vdW-DF predicts that La2AlInSe4 [No. 6] (remark: doubtful: it includes the strain energy of another functional's geometry) has an energy of mixing from LaInSe2 and LaAlSe2 in the Pmc21 structure of 10.67 meV/atom.